Q: What does SevenNet-0 (machine-learned potential) give for rhombohedral Cs4AsF [R-3m, no. 166] (remark: doubtful: it relaxed to a cell whose proportions differ from the given one's by over 8%)?
A: The frequency of the lowest Γ-point optical mode (negative values denote imaginary frequencies) is -119.1 1/cm.

Q: What does PBE give for NiAs-type scandium monotelluride ((0001) in-plane biaxial strain of +1%)?
A: The frequency of the lowest Γ-point optical mode (negative values denote imaginary frequencies) is 117.2 1/cm.

Q: What does PBE give for SrCd2P2 [P-3m1]?
A: The frequency of the lowest Γ-point optical mode (negative values denote imaginary frequencies) is 71.49 1/cm.

Task: estimate the r2SCAN result for CuPt-type InGaAs2.
Answer: frequency of the lowest Γ-point optical mode (negative values denote imaginary frequencies) 52.38 1/cm